DFT results

[PBEsol] CuZnAs in P3̄m1, (0001) surface plane, d_slab = 14.4 Å: work function = 5.0 eV
[rVV10] Sb2Se2Te in R-3m, As substituting for Se, 1 in 14: substitutional energy = 0.8 eV
[PET-OMat-S (machine-learned potential)] Ag₂HgGeSTe₃ in Cm, Cl_{S}, sublattice concentration 1/4: substitutional energy = -0.6 eV
[HSE06] FrRb₄H₅ in Immm, (100) surface plane, d_slab = 8.5 Å: computed Eg = 2.9 eV
[r²SCAN] Au₂SnBi in P6̄m2: electronic density of states near the Fermi level (within about 0.2 eV) = 0.439 states/eV per atom
[PBEsol] HfPd₄Zn₅ in P4/mmm, (110) surface plane, d_slab = 4.4 Å: electronic density of states near the Fermi level (within about 0.2 eV) = 0.584 states/eV per atom
[SevenNet-l3i5 (machine-learned potential)] zinc blende indium antimonide in F4̄3m, Cd_{In}, sublattice concentration 1/16: substitutional energy = 0.0 eV
[r²SCAN] La₃Al₂I₂ in P1̄, Al_{I}[0] (next to 5 La), relative to the pure elements, supercell of 28 atoms: E_f = 4.0 eV
[PBEsol+DMFT] Be₄CoAl in F4̄3m, V_{Co}[0], calculated in a cell of 48 atoms: long-time d-shell moment in the paramagnet (maximum over sites) = 0.095 μ_B, largest instantaneous d-electron local moment = 1.299 μ_B
[r²SCAN] In₅AsP₃Sb in P1: formation energy = -0.3 eV per atom
[HSE06] RbKLiAs in P2₁/m (remark: doubtful): directionally averaged hole effective mass (harmonic mean) = 3.784 m0
[HSE12s] YIr₂GaSi in P4/nmm, (100) surface plane, d_slab = 10.2 Å: electronic density of states near the Fermi level (within about 0.2 eV) = 0.499 states/eV per atom